Simulation summary

A (001) film of Pt2Fe3 (about 9 Å thick ({100} on the underlying cubic axes)) was studied in MVS, where its calculated band gap E_g equals 0.0 eV.